Calculated properties

Y2Fe (space group I4/mcm)
functional: DFT-PBE
magnetic moment per atom: 0.00 μB/atom

rhombohedral La1 S2 Tl1 (space group R-3m)
functional: r2SCAN+rVV10
E_form: -1.74 eV per atom

NbRh3 (space group Pm-3m), (111) surface
functional: DFT-PBE
surface formation energy: 2.31 J/m²

cubic Ni1 Re1 Zr2 (110) (space group Fm-3m)
functional: r2SCAN+rVV10
work function φ: 4.20 eV